Simulation summary

| formula | space group | method | remark | energy of mixing from Ge5Se6 and Ge5S6 in the C2/m structure [meV/atom] |
|---|---|---|---|---|
| monoclinic Ge5SSe5 | #8 | HSE06 | doubtful: it includes the strain energy of another functional's geometry | -1.890 |